HSE06 run on FeAsS [P21/c], (010) surface, ending in AsS over Fe, from the bulk band edges finished: electron affinity = 4.35 eV